Simulation summary

single-layer GaSe-structured AlSe atop a polar single layer of α-In2Se3-structured Ga2Se3, 1×1 on 1×1, polar layer strained to fit, P away from GaSe-type AlSe on its sixfold side by rev-vdW-DF2 (remark: not checked against measurements) -> valence band offset (GaSe-type AlSe's edge minus the polar layer's) 0.068 eV, valence band edge of GaSe-type AlSe relative to the vacuum below the polar layer -4.883 eV, conduction band offset (GaSe-type AlSe's edge minus the polar layer's) 0.946 eV, conduction band edge of GaSe-type AlSe relative to the vacuum below the polar layer -2.987 eV